Calculated properties

r2SCAN+rVV10 gives the nonpolar orthorhombic Pbcn polymorph of Hf$_{0.5}$Zr$_{0.5}$O$_{2}$ at cation fractions of 3.12% Gd and 3.12% Ta (zero pressure, one Hf$_{15}$Zr$_{15}$GdTaO$_{64}$ SQS) (remark: not checked against measurements) a relative energy with respect to the ferroelectric Pca2_1 phase of 81.0 meV per formula unit.

DFT-r2SCAN predicts that the tetragonal (P42/nmc) phase of HfO$_{2}$ doped with Gd on 12.5% of cation sites, with 3.12% of the O sites vacant for charge compensation (zero pressure, one Hf$_{28}$Gd$_{4}$O$_{62}$ SQS) (remark: the same calculation in r2SCAN+rVV10 missed its lab check; the tetragonal cell is distorted, and is tetragonal only on average) has a relative energy with respect to the ferroelectric Pca2_1 phase of -10.7 meV per formula unit.

DFT-PBEsol predicts that antipolar orthorhombic (Pbca) ZrO2 with Al on 12.5% of the cation sites, Ti on 6.25% of the cation sites and compensating vacancies on 3.12% of the O sites (stress-free, one quasi-random Zr26Al4Ti2O62 cell) (remark: not checked against measurements) has a relative energy with respect to the ferroelectric Pca2_1 phase of 12.7 meV per formula unit.

DFT-r2SCAN predicts that monoclinic (P21/c) Hf0.5Zr0.5O2 with Pb on 6.25% of the cation sites and compensating vacancies on 3.12% of the O sites (stress-free, one quasi-random Hf15Zr15Pb2O62 cell) (remark: not checked against measurements) has a relative energy with respect to the ferroelectric Pca2_1 phase of -27.8 meV per formula unit.

r2SCAN+rVV10 gives non-polar orthorhombic (Pbcn) HfO2 with Ca on 6.25% of the cation sites and Mo on 6.25% of the cation sites (stress-free, one quasi-random Hf28Ca2Mo2O64 cell) (remark: not checked against measurements) a relative energy with respect to the ferroelectric Pca2_1 phase of 50.3 meV per formula unit.

DFT-r2SCAN gives ZrO$_{2}$ in the tetragonal P42/nmc phase with 12.5% tin substitution on the cation sublattice (zero pressure, one Zr$_{28}$Sn$_{4}$O$_{64}$ SQS) (remark: the same calculation in r2SCAN+rVV10 missed its lab check) a relative energy with respect to the ferroelectric Pca2_1 phase of 20.9 meV per formula unit.

DFT (LDA) predicts that Hf$_{0.5}$Zr$_{0.5}$O$_{2}$ in the tetragonal P42/nmc structure with Al replacing 12.5% of the cations and F replacing 6.25% of the anions (zero pressure, one Hf$_{14}$Zr$_{14}$Al$_{4}$O$_{60}$F$_{4}$ SQS) (remark: the same calculation in r2SCAN+rVV10 missed its lab check; a more distorted form of the stress-free polar phase is lower; the tetragonal cell is distorted, and is tetragonal only on average) has a relative energy with respect to the ferroelectric Pca2_1 phase of -28.7 meV per formula unit.

DFT-PBEsol predicts that tetragonal (P42/nmc) ZrO2 with Y on 12.5% of the cation sites and Nb on 12.5% of the cation sites (stress-free, one quasi-random Zr24Y4Nb4O64 cell) (remark: the same calculation in r2SCAN+rVV10 missed its lab check) has a relative energy with respect to the ferroelectric Pca2_1 phase of -18.3 meV per formula unit.

DFT-PBEsol predicts that monoclinic (P21/c) ZrO2 with In on 12.5% of the cation sites and Nb on 12.5% of the cation sites (stress-free, one quasi-random Zr24In4Nb4O64 cell) (remark: not checked against measurements) has a relative energy with respect to the ferroelectric Pca2_1 phase of -39.8 meV per formula unit.

DFT-r2SCAN gives dual cation-doped m-HfO$_{2}$ (P21/c) with Al on 12.5% and Ge on 6.25% of cation sites and charge-compensating vacancies on 3.12% of O sites (zero pressure, one Hf$_{26}$Al$_{4}$Ge$_{2}$O$_{62}$ SQS) (remark: not checked against measurements; the polar phase is strongly distorted) a relative energy with respect to the ferroelectric Pca2_1 phase of -80.4 meV per formula unit.

HSE06 on r2SCAN+rVV10 geometries predicts that antipolar o-ZrO$_{2}$ (Pbca) with 3.12% anion-site N doping compensated by V_O on 1.56% of O sites (fully relaxed Zr$_{32}$O$_{61}$N$_{2}$ supercell) (remark: not checked against measurements) has a relative energy with respect to the ferroelectric Pca2_1 phase of -5.3 meV per formula unit.

DFT (LDA) predicts that antipolar orthorhombic (Pbca) ZrO2 with La on 6.25% of the cation sites and compensating vacancies on 1.56% of the O sites, with the dopants filling adjacent cation planes in turn, normal to the polar phase's b axis (fully relaxed Zr$_{30}$La$_{2}$O$_{63}$ supercell) (remark: not checked against measurements) has a relative energy with respect to the ferroelectric Pca2_1 phase of -11.0 meV per formula unit.

DFT-PBEsol predicts that HfO$_{2}$ with the monoclinic P21/c structure, N incorporated on 6.25% of anion sites, O-site vacancies (3.12%) providing charge compensation (fully relaxed Hf$_{32}$O$_{58}$N$_{4}$ supercell) (remark: not checked against measurements) has a relative energy with respect to the ferroelectric Pca2_1 phase of -71.0 meV per formula unit.

r2SCAN+rVV10 gives scandium and tantalum co-doped Hf$_{0.5}$Zr$_{0.5}$O$_{2}$, monoclinic P21/c polymorph, 6.25% and 6.25% of cation sites respectively (zero pressure, one Hf$_{14}$Zr$_{14}$Sc$_{2}$Ta$_{2}$O$_{64}$ SQS) (remark: not checked against measurements) a relative energy with respect to the ferroelectric Pca2_1 phase of -39.6 meV per formula unit.

r2SCAN+rVV10 predicts that HfO$_{2}$ in the tetragonal P42/nmc structure with La replacing 6.25% of the cations and F replacing 3.12% of the anions (zero pressure, one Hf$_{30}$La$_{2}$O$_{62}$F$_{2}$ SQS) (remark: this method missed its lab check) has a relative energy with respect to the ferroelectric Pca2_1 phase of 60.5 meV per formula unit.

HSE06 on r2SCAN+rVV10 geometries gives P42/nmc ZrO$_{2}$ containing 6.25 cation% Y, 3.12 cation% Ti and compensating vacancies on 1.56% of O sites (zero pressure, one Zr$_{29}$Y$_{2}$TiO$_{63}$ SQS) (remark: the same calculation in r2SCAN+rVV10 missed its lab check) a relative energy with respect to the ferroelectric Pca2_1 phase of -7.5 meV per formula unit.

DFT-r2SCAN gives dual cation-doped m-Hf$_{0.5}$Zr$_{0.5}$O$_{2}$ (P21/c) with La on 6.25% and Ge on 3.12% of cation sites and charge-compensating vacancies on 1.56% of O sites (zero pressure, one Zr$_{15}$Hf$_{14}$La$_{2}$GeO$_{63}$ SQS) (remark: not checked against measurements) a relative energy with respect to the ferroelectric Pca2_1 phase of -29.0 meV per formula unit.

HSE06 on r2SCAN+rVV10 geometries predicts that tetragonal (P42/nmc) ZrO2 with Ce on 3.12% of the cation sites (stress-free, one quasi-random Zr31CeO64 cell) (remark: the same calculation in r2SCAN+rVV10 missed its lab check) has a relative energy with respect to the ferroelectric Pca2_1 phase of 26.7 meV per formula unit.

r2SCAN+rVV10 gives monoclinic (P21/c) Hf0.5Zr0.5O2 with La on 12.5% of the cation sites and F on 6.25% of the anion sites (stress-free, one quasi-random Hf14Zr14La4O60F4 cell) (remark: not checked against measurements) a relative energy with respect to the ferroelectric Pca2_1 phase of -13.8 meV per formula unit.

DFT (LDA) predicts that orthorhombic Pbca (antipolar) HfO$_{2}$ doped with Si at a 3.12% cation-site fraction and made O-deficient by uncompensated vacancies on 3.12% of O sites (zero pressure, one Hf$_{31}$SiO$_{62}$ SQS) (remark: not checked against measurements) has a relative energy with respect to the ferroelectric Pca2_1 phase of -24.0 meV per formula unit.

HSE06 on r2SCAN+rVV10 geometries gives P42/nmc ZrO$_{2}$ containing 12.5 cation% La, 6.25 cation% Ti and compensating vacancies on 3.12% of O sites (zero pressure, one Zr$_{26}$La$_{4}$Ti$_{2}$O$_{62}$ SQS) (remark: the same calculation in r2SCAN+rVV10 missed its lab check; the polar phase is strongly distorted; the tetragonal cell is distorted, and is tetragonal only on average) a relative energy with respect to the ferroelectric Pca2_1 phase of -30.6 meV per formula unit.

DFT-r2SCAN gives Ti:Hf$_{0.5}$Zr$_{0.5}$O$_{2}$ in the non-polar Pbcn phase, 12.5% Ti on cation sites (zero pressure, one Hf$_{14}$Zr$_{14}$Ti$_{4}$O$_{64}$ SQS) (remark: not checked against measurements) a relative energy with respect to the ferroelectric Pca2_1 phase of 5.4 meV per formula unit.

r2SCAN+rVV10 predicts that Ge:Hf$_{0.5}$Zr$_{0.5}$O$_{2}$ in the non-polar Pbcn phase, 3.12% Ge on cation sites (zero pressure, one Zr$_{16}$Hf$_{15}$GeO$_{64}$ SQS) (remark: not checked against measurements) has a relative energy with respect to the ferroelectric Pca2_1 phase of 70.1 meV per formula unit.

HSE06 on r2SCAN+rVV10 geometries predicts that monoclinic (P21/c) Hf0.5Zr0.5O2 with Sc on 6.25% of the cation sites, compensating vacancies on 1.56% of the O sites and uncompensated vacancies on 1.56% of the O sites (stress-free, one quasi-random Hf15Zr15Sc2O62 cell) (remark: not checked against measurements) has a relative energy with respect to the ferroelectric Pca2_1 phase of -59.2 meV per formula unit.

DFT-r2SCAN predicts that Al/F co-doped HfO$_{2}$ (antipolar o-phase, Pbca, 6.25% Al on cation sites, 3.12% F on anion sites) (zero pressure, one Hf$_{30}$Al$_{2}$O$_{62}$F$_{2}$ SQS) (remark: not checked against measurements) has a relative energy with respect to the ferroelectric Pca2_1 phase of 3.0 meV per formula unit.

DFT-r2SCAN gives Hf$_{0.5}$Zr$_{0.5}$O$_{2}$:Al,F (Pbcn, Al cation fraction 3.12%, F anion fraction 1.56%) (zero pressure, one Zr$_{16}$Hf$_{15}$AlO$_{63}$F SQS) (remark: not checked against measurements) a relative energy with respect to the ferroelectric Pca2_1 phase of 37.7 meV per formula unit.

DFT-r2SCAN predicts that the tetragonal (P42/nmc) phase of HfO$_{2}$ doped with Lu on 18.8% of cation sites, with 4.69% of the O sites vacant for charge compensation (zero pressure, one Hf$_{26}$Lu$_{6}$O$_{61}$ SQS) (remark: the same calculation in r2SCAN+rVV10 missed its lab check; the polar phase is strongly distorted; a more distorted form of the stress-free polar phase is lower; the tetragonal cell is distorted, and is tetragonal only on average; nearer to cubic than to tetragonal) has a relative energy with respect to the ferroelectric Pca2_1 phase of -29.7 meV per formula unit.

DFT-PBEsol predicts that Er-doped monoclinic ZrO$_{2}$ (P21/c) with Er on 18.8% of cation sites and charge-compensating vacancies on 4.69% of O sites (zero pressure, one Zr$_{26}$Er$_{6}$O$_{61}$ SQS) (remark: not checked against measurements; the polar phase is strongly distorted; a more distorted form of the stress-free polar phase is lower) has a relative energy with respect to the ferroelectric Pca2_1 phase of -23.5 meV per formula unit.

DFT-PBEsol gives the tetragonal (P42/nmc) phase of Hf$_{0.5}$Zr$_{0.5}$O$_{2}$ doped with Ba on 6.25% of cation sites, with 3.12% of the O sites vacant for charge compensation (zero pressure, one Hf$_{15}$Zr$_{15}$Ba$_{2}$O$_{62}$ SQS) (remark: the same calculation in r2SCAN+rVV10 missed its lab check; the tetragonal cell is distorted, and is tetragonal only on average) a relative energy with respect to the ferroelectric Pca2_1 phase of -8.4 meV per formula unit.

DFT (LDA) predicts that Ce-doped m-Hf$_{0.5}$Zr$_{0.5}$O$_{2}$ (P21/c), 12.5 cat% Ce (zero pressure, one Hf$_{14}$Zr$_{14}$Ce$_{4}$O$_{64}$ SQS) (remark: not checked against measurements) has a relative energy with respect to the ferroelectric Pca2_1 phase of -14.6 meV per formula unit.

DFT-PBEsol gives scandium and niobium co-doped HfO$_{2}$, monoclinic P21/c polymorph, 3.12% and 3.12% of cation sites respectively (zero pressure, one Hf$_{30}$ScNbO$_{64}$ SQS) (remark: not checked against measurements) a relative energy with respect to the ferroelectric Pca2_1 phase of -61.3 meV per formula unit.

DFT-PBEsol gives tetragonal P42/nmc ZrO$_{2}$ with Sc and Ta substituting 6.25% and 6.25% of the cations, respectively (zero pressure, one Zr$_{28}$Sc$_{2}$Ta$_{2}$O$_{64}$ SQS) (remark: the same calculation in r2SCAN+rVV10 missed its lab check) a relative energy with respect to the ferroelectric Pca2_1 phase of 32.7 meV per formula unit.